DFT results

triclinic Cr₇O₂₄P₆ [P1̄, triclinic]
functional: HSE
calculated E_g: 2.15 eV

orthorhombic AuGa₂Ti [Cmcm, orthorhombic]
functional: r²SCAN
CIE 1976 lightness: 79
CIELAB a* (+ red, − green): 2
CIELAB b*: 3
CIELAB chroma: 4